antiperovskite La3InN [Pm-3m, No. 221] by PBEsol → lowest ω_opt(Γ) (< 0 if imaginary) 79.43 cm^-1
Sn4PbMgSe6 [C2/m] by MACE-MPA-0 (machine-learned potential) → lowest ω_opt(Γ) (< 0 if imaginary) 35.53 cm^-1
C10Br8N2 [P21/c, No. 14], at a pressure of 1 GPa by r2SCAN+D3(BJ) → lowest ω_opt(Γ) (< 0 if imaginary) 19.91 cm^-1
C14H20MnN2S10 [P-1] by HSE06+D3(BJ) → lowest ω_opt(Γ) (< 0 if imaginary) 41.60 cm^-1
ordered CsMg0.5Cd0.5P [P-4m2, No. 115] by PET-OMat-S (machine-learned potential) → lowest ω_opt(Γ) (< 0 if imaginary) 52.86 cm^-1
Co4Ni3Pt [P2/m] by SevenNet-l3i5 (machine-learned potential) → lowest ω_opt(Γ) (< 0 if imaginary) 55.57 cm^-1
NbIr2Co [P4/mmm, No. 123] by PET-OMat-S (machine-learned potential) → lowest ω_opt(Γ) (< 0 if imaginary) 120.0 cm^-1
Ge4Sn2S3Se3 [Cm, No. 8] by MACE-MPA-0 (machine-learned potential) (remark: doubtful: it relaxed to a cell whose proportions differ from the given one's by over 8%) → lowest ω_opt(Γ) (< 0 if imaginary) 49.90 cm^-1